1. perovskite SrTiO₃ with 2 Sr replaced by Ba and 2 Ti by Zr in a supercell of 8 formula units, disorder modeled by one SQS, zero external stress, Cc space group, a ≤ b ≤ c in pseudocubic notation: PBEsol on r²SCAN+rVV10 geometries (remark: not checked against measurements) mean Z*aa(Ba) 2.70 e, site-averaged b-axis Born effective charge of barium 2.70 e, average c-axis Born charge of barium 2.76 e, mean Z*aa(Sr) 2.57 e, site-averaged b-axis Born effective charge of strontium 2.57 e, average c-axis Born charge of strontium 2.55 e